crystal, case, method, remark, result
a-InGaZnO (In:Ga:Zn = 3:1:2), "O atom (bonded to 3 In and 1 Zn; to 2 In and 1 Zn without the defect; 2.93 Å from the defect) at interstitial H (charge -1; as H on metal; nearest metals Ga at 1.6 Å, Zn at 2.1 Å, In at 3.1 Å, Zn at 3.2 Å and In at 3.3 Å)", HSE06 on r²SCAN geometries, such values missed their lab check; a learned potential made the glass; usually not the lowest form at this charge; includes a lasting rearrangement of the glass, quadrupole coupling C_Q of ¹⁷O -2.86 MHz
InGaZnO₄ in the amorphous phase, "O atom (bonded to 1 Ga and 2 Zn; 3.16 Å from the defect) at an O vacancy (charge +2; the missing O was bonded to 1 In, 1 Ga and 1 Zn; nearest metals In at 1.7 Å, Zn at 2.1 Å, Zn at 3.0 Å, Ga at 3.1 Å and Ga at 3.4 Å)", DFT-r2SCAN, such values missed their lab check; a learned potential made the glass; includes a lasting rearrangement of the glass, quadrupole coupling C_Q of ¹⁷O 4.87 MHz; field-gradient asymmetry η 0.35
a-InGaZnO (In:Ga:Zn = 1:1:2), "O atom (neighbours Ga at 1.79 Å (which has 4 O), Zn at 1.86 Å (4 O), Zn at 1.95 Å (3 O); 2.41 Å from the defect) at an O vacancy holding two H (charge 0; as two H on metals; the missing O was bonded to 1 In, 1 Ga and 2 Zn; nearest metals In at 1.9 Å, Zn at 2.4 Å, Zn at 2.4 Å, Ga at 2.7 Å and Zn at 3.4 Å)", HSE06 on r²SCAN geometries, such values missed their lab check; a learned potential made the glass; includes a lasting rearrangement of the glass, quadrupole coupling C_Q of ¹⁷O 5.46 MHz; field-gradient asymmetry η 0.50
amorphous In-Ga-Zn oxide (In:Ga:Zn = 1:2:1), "O atom (bonded to 2 In and 2 Ga; 3.47 Å from the defect) at an O vacancy holding one H (charge -1; as H on metal; the missing O was bonded to 1 In, 2 Ga and 1 Zn; nearest metals Ga at 1.8 Å, In at 2.0 Å, In at 2.2 Å, Zn at 2.5 Å and In at 3.2 Å)", LAK on r²SCAN geometries, "such values missed their lab check; a learned potential made the glass; the structure isn't a minimum in HSE06; metals trap two of the electrons, and in HSE06 such forms are almost never as stable as charge +1; the sign means little, as η is near 1", quadrupole coupling C_Q of ¹⁷O 2.72 MHz